First-principles data

a-Ga-Zn-O (cation ratio Ga:Zn = 2:1), O atom (bonded to 1 Ga and 2 Zn; 2.68 Å from the defect) at interstitial H (charge -1; as a hydroxyl; nearest metals Zn at 2.2 Å, Zn at 2.5 Å, Ga at 2.5 Å, Ga at 2.7 Å and Ga at 2.7 Å) / HSE06 on r2SCAN geometries (remark: such values missed their lab check; a learned potential made the glass; the structure isn't a minimum in HSE06; metals trap two of the electrons; includes a lasting rearrangement of the glass) / ¹⁷O NMR quadrupolar coupling parameter C_Q: 4.69 MHz
Si-O scission of Si(C₆H₅)(OH)₂-OSiH₃ by OH⁻ in water, modelling a low-k film or a silane-derived monolayer, 3 further explicit waters, etchant at 1 mol/L, associative path / ωB97M-V/SMD//B3LYP-D4 (remark: this method missed its lab check; the change with temperature is unreliable) / largest free energy barrier at 80 °C measured from the reactants or any preceding minimum: 43.1 kJ/mol / log10 of the Eyring rate constant per bond (s⁻¹) at 80 °C and 1 M etchant: 6.5
monoclinic ZrO₂, Ge_Zr-Nb_Zr, charge -2, spin 1/2, about C1 symmetry, nucleus: Zr with 7 O at 2.05 to 2.28 Å, 3.42 Å from the atom with the most spin / r2SCAN on HSE06 geometries (remark: hardly checked against measurements for such a metal; the isotropic part lacks core polarization; in a test radical the isotropic part was over 25% off the all-electron value) / ⁹¹Zr anisotropic hyperfine coupling constant b (A∥ = a + 2b): -0.43 MHz
Ru(0001) (clean), band of the symmetric Ru-Si stretch of Si bonded to two C and three Ru (mixed with the motion of the slab's own bonds; one mode per cell) at the reacting site after the step SiMe3* → SiMe2* + Me* (earlier: SiMe3(NMe2) dissociates at its bond to NMe2), 1.0 nm² cell / rev-vdW-DF2 (remark: the product may have lower forms) / ⟨d⟩ of the stretching bonds: 2.411 Å
GaP [F4̄3m], silicon on the gallium sublattice at the P-core 30° Shockley partial dislocation, Burgers vector 1/6⟨112⟩, line along ⟨110⟩, glide plane (111), core structure: glide set, with its core atoms paired along the line, one defect per 15.4 Å of line / HSE06 on r2SCAN geometries (remark: the same calculation in r2SCAN missed its lab check in Si; the core shifts or is rebuilt, so it depends on the defects' spacing; includes the potential of a charged line, which depends on the cell) / defect–dislocation binding energy at midgap EF, q = -1 at the core and q = +1 in the bulk, positive for attraction: 0.27 eV / defect–dislocation binding energy for q = +1, positive for attraction: 0.09 eV
HfZrO4 [Pc], Pt on Hf's site, polar orthorhombic phase, Hf and Zr in alternate (001) planes, charge -3, spin 1/2, about C1 symmetry, nucleus: Hf with 7 O at 1.99 to 2.29 Å, 3.21 Å from the atom with the most spin / r2SCAN on HSE06 geometries (remark: hardly checked against measurements for such a metal; this charge is never the stable one; the isotropic part lacks core polarization) / ¹⁷⁷Hf Fermi contact hyperfine interaction: -4.75 MHz / dipolar ¹⁷⁷Hf hyperfine coupling constant T (A∥ = a_iso + 2T): -0.24 MHz
a-Ga-Zn-O (cation ratio Ga:Zn = 5:1), O atom (neighbours Ga at 1.77 Å (which has 4 O), Ga at 1.79 Å (4 O); 2.09 Å from the defect) at an O vacancy (charge +2; the missing O was bonded to 3 Ga; nearest metals Ga at 1.6 Å, Ga at 2.2 Å, Ga at 2.6 Å, Ga at 3.3 Å and Ga at 3.4 Å) / HSE06 on r2SCAN geometries (remark: such values missed their lab check; a learned potential made the glass; includes a lasting rearrangement of the glass) / ¹⁷O NMR quadrupolar coupling parameter C_Q: -5.45 MHz / quadrupole asymmetry parameter η: 0.76
Si(100)-2×1 fully terminated by H–Si–Si–H dimers, reaction Si-H* + InCl3 → Si-InCl2* + HCl (ligand exchange on a hydrogen-ended surface), 1.18 nm² cell / HSE06-D3(BJ)//r2SCAN+rVV10 (remark: its k-points omit Γ, so the gap may be too wide; other bonds change too) / calculated energy gap of the thin slab including surface states at the reaction's saddle point: 2.09 eV / calculated post-reaction bandgap of the thin slab with surface states included and any volatile product desorbed: 2.12 eV / post-reaction HOMO level of the slab relative to E_vac (any gaseous by-product removed): -6.31 eV / position of the reacted slab's lowest empty electronic state relative to E_vac after release of any product gas: -4.19 eV
Rh [Fm3̄m], (111) cleavage through a layer of substitutional Ni on Rh sites, 4.0 Ni per nm² or 1 per 4 primitive cells of the plane, neutral cell, cut between atomic planes 2.19 Å apart / RPBE on rescaled r2SCAN geometries (remark: the same calculation in r2SCAN missed its lab check; may be of another magnetic state) / relaxed ΔW_sep per Ni atom (bulk-to-surface E_seg, negative if embrittling): -0.10 eV / relative change in relaxed work of separation with respect to the pure crystal: -1.6 %
ZrSi₂ [Cmcm], vacancy-assisted Ge migration, on Si's site, paired with a vacancy of Si, axes c < a < b / optB86b-vdW on r2SCAN geometries (remark: not checked against measurements; activation energies built on it missed their lab check) / barrier to migration parallel to the (010) plane: 1.12 eV / upper limit on the migration energy for diffusion in all three dimensions: 1.81 eV / E_saddle,max (solute hops) − E_min (solute–vacancy pair): 0.91 eV
one N2 molecule on free-standing monolayer 1H-WS2 with two S vacancies, one in each face and as close as they can be / RPBE-D3(0) on r2SCAN+rVV10 geometries (remark: r2SCAN+rVV10 missed its lab check on the few such cases measured; the top is a crossing of two spin states, not a saddle; the spin crossing may be too high; the gas bonds to the opening on its way, and may stay there; the molecule splits and forms again on the way; the molecule can also react with the sheet; partly strain, at r2SCAN+rVV10's lattice constant) / energy of the penetration transition state with respect to the free gas: 1.24 eV / penetration barrier relative to the physisorption minimum: 1.42 eV
In-doped ZnSe (F-43m, 3.4×10²⁰ cm⁻³, 1.56% of Zn sites substituted), periodic array of neutral dopants, at the undoped r2SCAN lattice, no spin-orbit coupling / LAK on r2SCAN geometries (remark: not checked against measurements; its carriers are neither clearly free nor bound) / total spin moment per impurity: 0.51 μB / magnetic moment of the indium atom: 0.14 μB / moment carried by the atoms neighbouring indium: 0.18 μB
Si(SiH₃)₃-Cl + OH⁻ (Si-Cl cleavage in water, cluster model of halogen-etched Si), 4 further explicit waters, etchant at 1 mol/L, associative path / ωB97M-V/SMD//B3LYP-D4 (remark: this method missed its lab check; the change with temperature is unreliable; rough, as its top isn't a saddle) / largest free energy barrier at 80 °C measured from the reactants or any preceding minimum: 39.1 kJ/mol / log10 of the Eyring rate constant per bond (s⁻¹) at 80 °C and 1 M etchant: 7.1
GaAlSb₂ [P4̄m2], Pd_Al center, an ordered alloy / r2SCAN+rVV10 with HSE06 band edges (remark: a further charge may be stable) / highest stable defect charge state: 0.00 e
BN [F4̄3m], Cr_B center, net spin 2 μB at charge +1 and 3 μB at charge 0 / r²SCAN (remark: such energies were too low in their lab check) / vertical emission energy for recombination of a conduction band electron with the defect in charge state +1: 1.87 eV / vertical electron photoionization energy of the defect in charge state 0: 3.08 eV / vertical PL energy, valence band hole captured by the defect at q = 0: 1.91 eV / vertical optical transition energy for hole ionization at q = +1: 3.12 eV
Al(acac)(CH3)2 adsorbed on Al/Cu-terminated θ-CuAl2(101), acac: acetylacetonate / optB88-vdW//rev-vdW-DF2 (remark: the same calculation in rev-vdW-DF2 missed its lab check on binding energies) / harmonic Gibbs free energy of adsorption at 10 Pa and 200 °C: 0.25 eV / harmonic Gibbs free energy of adsorption at 10 Pa and 300 °C: 0.58 eV / harmonic Gibbs free energy of adsorption at 10 Pa and 400 °C: 0.90 eV